Calculations on BiBr2F in Immm with r2SCAN+rVV10 shifted to the HSE06 gap yield a n_∞ of 2.16, an electronic dielectric constant of 4.68, an optical constant n at 589 nm of 2.28, an optical birefringence (λ → ∞) of 0.555, an optical anisotropy Δn (589 nm) of 0.666 and an Abbe number (ν_d) of 13.

Calculations on C13H13F3N2O2 in P-1 with r2SCAN+rVV10 shifted to the HSE06 gap yield a n_∞ of 1.73, an electronic dielectric constant of 3.00, an optical constant n at 589 nm of 1.78, an optical birefringence (λ → ∞) of 0.368, an optical anisotropy Δn (589 nm) of 0.429 and an Abbe number (ν_d) of 18.

With r2SCAN shifted to the HSE06 gap, we obtain for barium orthoborate (Ba3(BO3)2) in Pnnm a n_∞ of 1.71, an electronic dielectric constant of 2.93, an optical constant n at 589 nm of 1.73, an optical birefringence (λ → ∞) of 0.019, an optical anisotropy Δn (589 nm) of 0.021 and an Abbe number (ν_d) of 49. In experiments on Ba3(BO3)2 (phase not stated), the refractive index is 1.756 (at 589 nm, least principal value).

With r2SCAN shifted to the HSE06 gap, we obtain for Cu2O2Se2Sr2Zn in I4/mmm a n_∞ of 2.46, an electronic dielectric constant of 6.04, an optical constant n at 589 nm of 2.66, an optical birefringence (λ → ∞) of 0.024, an optical anisotropy Δn (589 nm) of 0.007 and a direct absorption onset at α = 1 μm⁻¹ of 2.02 eV.

Calculations on Li2CePmSe4 in P2/m with r2SCAN shifted to the HSE06 gap yield a n_∞ of 2.31, an electronic dielectric constant of 5.34, an optical constant n at 589 nm of 2.42, an optical birefringence (λ → ∞) of 0.093, an optical anisotropy Δn (589 nm) of 0.117 and a direct absorption onset at α = 1 μm⁻¹ of 2.62 eV.

Calculations on Ag3Ca4F12Rb in Im-3 with r2SCAN shifted to the HSE06 gap yield a n_∞ of 1.52, an electronic dielectric constant of 2.32, an optical constant n at 589 nm of 1.53, an Abbe number (ν_d) of 67, a direct absorption onset at α = 1 μm⁻¹ of 5.33 eV and a theoretical onset–gap separation (E_onset − E_gap) of 0.93 eV.

With r2SCAN shifted to the HSE06 gap, we obtain for Li3S4U in P2/c a n_∞ of 2.42, an electronic dielectric constant of 5.85, an optical constant n at 589 nm of 2.61, an optical birefringence (λ → ∞) of 0.126, an optical anisotropy Δn (589 nm) of 0.166 and a direct absorption onset at α = 1 μm⁻¹ of 2.74 eV.

Calculations on CdCsTbTe3 in Cmcm with r2SCAN+rVV10 shifted to the HSE06 gap yield a n_∞ of 2.54, an electronic dielectric constant of 6.45, an optical constant n at 589 nm of 2.82, an optical birefringence (λ → ∞) of 0.165, an optical anisotropy Δn (589 nm) of 0.274 and a direct absorption onset at α = 1 μm⁻¹ of 2.33 eV.

Calculations on Cs2MgP2Zn in Ibam with r2SCAN+rVV10 shifted to the HSE06 gap yield a n_∞ of 2.63, an electronic dielectric constant of 6.92, an optical constant n at 589 nm of 2.95, an optical birefringence (λ → ∞) of 0.123, an optical anisotropy Δn (589 nm) of 0.212 and a direct absorption onset at α = 1 μm⁻¹ of 2.24 eV.

Calculations on H2Na3O6Pu in Fdd2 with r2SCAN shifted to the HSE06 gap yield a n_∞ of 1.82, an electronic dielectric constant of 3.30, an optical constant n at 589 nm of 1.87, an optical birefringence (λ → ∞) of 0.128, an optical anisotropy Δn (589 nm) of 0.137 and an Abbe number (ν_d) of 19.

Calculations on Cs3O7U2 in Cmcm with r2SCAN+U shifted to the HSE06 gap yield a n_∞ of 1.98, an electronic dielectric constant of 3.93, an optical constant n at 589 nm of 2.03, an optical birefringence (λ → ∞) of 0.012, an optical anisotropy Δn (589 nm) of 0.001 and an Abbe number (ν_d) of 26.

With r2SCAN+rVV10 shifted to the HSE06 gap, we obtain for I4O12Pt in P-1 a n_∞ of 2.22, an electronic dielectric constant of 4.95, an optical constant n at 589 nm of 2.32, an optical birefringence (λ → ∞) of 0.179, an optical anisotropy Δn (589 nm) of 0.197 and an Abbe number (ν_d) of 18.

With r2SCAN shifted to the HSE06 gap, we obtain for RbLaTiO4 in P4/nmm a n_∞ of 2.01, an electronic dielectric constant of 4.03, an optical constant n at 589 nm of 2.05, an optical birefringence (λ → ∞) of 0.066, an optical anisotropy Δn (589 nm) of 0.064 and an Abbe number (ν_d) of 32.

Calculations on Br3Fe2O in C2/m with r2SCAN+U+rVV10 shifted to the HSE06 gap yield a n_∞ of 2.23, an electronic dielectric constant of 4.98, an optical constant n at 589 nm of 2.48, an optical birefringence (λ → ∞) of 0.115, an optical anisotropy Δn (589 nm) of 0.393 and a direct absorption onset at α = 1 μm⁻¹ of 1.73 eV.

Calculations on AtCa2NaO6 in P2_1/c with r2SCAN shifted to the HSE06 gap yield a n_∞ of 1.90, an electronic dielectric constant of 3.62, an optical constant n at 589 nm of 1.96, an optical birefringence (λ → ∞) of 0.029, an optical anisotropy Δn (589 nm) of 0.036 and an Abbe number (ν_d) of 19.

With r2SCAN shifted to the HSE06 gap, we obtain for B4 magnesium sulfide a n_∞ of 1.97, an electronic dielectric constant of 3.87, an optical constant n at 589 nm of 2.02, an optical birefringence (λ → ∞) of 0.014, an optical anisotropy Δn (589 nm) of 0.017 and an Abbe number (ν_d) of 25. Measurements on MgS (Fm-3m) find a refractive index of 2.268 (at 589 nm, 298 K). Measurements on MgS (rock-salt, Fm-3m) find an electronic permittivity of 5.11.

Calculations on C4H5ErN2O7S in P2_1/c with r2SCAN+rVV10 shifted to the HSE06 gap yield a n_∞ of 1.72, an electronic dielectric constant of 2.95, an optical constant n at 589 nm of 1.75, an optical birefringence (λ → ∞) of 0.193, an optical anisotropy Δn (589 nm) of 0.216 and an Abbe number (ν_d) of 37.

Calculations on Ba2Co2F9Fr in R3m with r2SCAN+U shifted to the HSE06 gap yield a n_∞ of 1.60, an electronic dielectric constant of 2.56, an optical constant n at 589 nm of 1.61, an optical birefringence (λ → ∞) of 0.005, an optical anisotropy Δn (589 nm) of 0.005 and an Abbe number (ν_d) of 76.

Calculations on PbSe6Sr5 in C2/m with r2SCAN+rVV10 shifted to the HSE06 gap yield a n_∞ of 2.35, an electronic dielectric constant of 5.51, an optical constant n at 589 nm of 2.49, an optical birefringence (λ → ∞) of 0.001, an optical anisotropy Δn (589 nm) of 0.002 and an Abbe number (ν_d) of 13.

Calculations on La2O6RhY in P2_1/c with r2SCAN shifted to the HSE06 gap yield a n_∞ of 2.16, an electronic dielectric constant of 4.65, an optical constant n at 589 nm of 2.21, an optical birefringence (λ → ∞) of 0.032, an optical anisotropy Δn (589 nm) of 0.035 and an Abbe number (ν_d) of 30.

With r2SCAN+rVV10 shifted to the HSE06 gap, we obtain for C17H14Cl2O3 in P-1 a n_∞ of 1.93, an electronic dielectric constant of 3.71, an optical constant n at 589 nm of 2.12, an optical birefringence (λ → ∞) of 0.633, an optical anisotropy Δn (589 nm) of 1.009 and a direct absorption onset at α = 1 μm⁻¹ of 2.74 eV.

With r2SCAN+rVV10 shifted to the HSE06 gap, we obtain for Br6CeLa in Amm2 a n_∞ of 1.89, an electronic dielectric constant of 3.58, an optical constant n at 589 nm of 1.92, an optical birefringence (λ → ∞) of 0.079, an optical anisotropy Δn (589 nm) of 0.084 and an Abbe number (ν_d) of 44.

Calculations on Cu3NaTe4Zr in P-43m with r2SCAN+rVV10 shifted to the HSE06 gap yield a n_∞ of 2.65, an electronic dielectric constant of 7.04, an optical constant n at 589 nm of 2.95, a direct absorption onset at α = 1 μm⁻¹ of 2.80 eV, a theoretical onset–gap separation (E_onset − E_gap) of 0.46 eV and a direct absorption onset at α = 10 μm⁻¹ of 3.04 eV.

With r2SCAN shifted to the HSE06 gap, we obtain for HfO9Si3Sr in P-6c2 a n_∞ of 1.65, an electronic dielectric constant of 2.71, an optical constant n at 589 nm of 1.66, an optical birefringence (λ → ∞) of 0.001, an optical anisotropy Δn (589 nm) of 0.001 and an Abbe number (ν_d) of 66.

With r2SCAN shifted to the HSE06 gap, we obtain for Cs3H18N9Y2 in R-3c a n_∞ of 1.71, an electronic dielectric constant of 2.91, an optical constant n at 589 nm of 1.74, an optical birefringence (λ → ∞) of 0.007, an optical anisotropy Δn (589 nm) of 0.007 and an Abbe number (ν_d) of 33.

Calculations on CsKMoSe4 in P2_1/m with r2SCAN+rVV10 shifted to the HSE06 gap yield a n_∞ of 2.51, an electronic dielectric constant of 6.29, an optical constant n at 589 nm of 3.38, an optical birefringence (λ → ∞) of 0.120, an optical anisotropy Δn (589 nm) of 0.484 and a direct absorption onset at α = 1 μm⁻¹ of 1.85 eV.

Calculations on Cs3La2ScSe6 in C2/m with r2SCAN+rVV10 shifted to the HSE06 gap yield a n_∞ of 2.29, an electronic dielectric constant of 5.26, an optical constant n at 589 nm of 2.46, an optical birefringence (λ → ∞) of 0.092, an optical anisotropy Δn (589 nm) of 0.134 and an Abbe number (ν_d) of 9.1.

Calculations on AgAu2F8K in I-4 with r2SCAN shifted to the HSE06 gap yield a n_∞ of 1.82, an electronic dielectric constant of 3.30, an optical constant n at 589 nm of 1.93, an optical birefringence (λ → ∞) of 0.392, an optical anisotropy Δn (589 nm) of 0.520 and an Abbe number (ν_d) of 7.2.

With r2SCAN shifted to the HSE06 gap, we obtain for Sr3O2(AsO4) in Cmc21 a n_∞ of 1.88, an electronic dielectric constant of 3.54, an optical constant n at 589 nm of 2.27, an optical birefringence (λ → ∞) of 0.508, an optical anisotropy Δn (589 nm) of 1.365 and a direct absorption onset at α = 1 μm⁻¹ of 2.35 eV.

Calculations on IrP3Si3 in P1 with r2SCAN shifted to the HSE06 gap yield a n_∞ of 3.76, an electronic dielectric constant of 14.1, an optical constant n at 589 nm of 4.68, an optical birefringence (λ → ∞) of 0.336, an optical anisotropy Δn (589 nm) of 0.708 and a direct absorption onset at α = 1 μm⁻¹ of 2.13 eV.

With r2SCAN+rVV10 shifted to the HSE06 gap, we obtain for C18H22CuN4O8S2 in P-1 a n_∞ of 1.77, an electronic dielectric constant of 3.14, an optical constant n at 589 nm of 1.82, an optical birefringence (λ → ∞) of 0.273, an optical anisotropy Δn (589 nm) of 0.314 and a direct absorption onset at α = 1 μm⁻¹ of 3.70 eV.

Calculations on Ge2O7Rb6 in P2_1/c with r2SCAN shifted to the HSE06 gap yield a n_∞ of 1.64, an electronic dielectric constant of 2.68, an optical constant n at 589 nm of 1.66, an optical birefringence (λ → ∞) of 0.012, an optical anisotropy Δn (589 nm) of 0.013 and an Abbe number (ν_d) of 44.